First-principles data

According to HSE06 ΔSCF on r2SCAN+rVV10 geometries, a surface Hf atom (bonded to 6 O, and to C of the adsorbate; 1.6 Å below the adsorbate-free surface's top heavy atom) beside intact adsorbed AlEt3 on hydroxylated monoclinic HfO2(-111), with 2.3 terminal OH and 2.3 bridging OH per nm² (coverage 0.76 per nm²) (remark: its lab check passed, but had no case like this; its calibration, in a metal, may not carry over; a bond of the surface opens; less sure for a transition metal in a compound) has a Hf 4f7/2 core-level binding energy (CLBE, from the surface's pre-adsorption vacuum level, aligned to one measured peak) of 21.36 eV.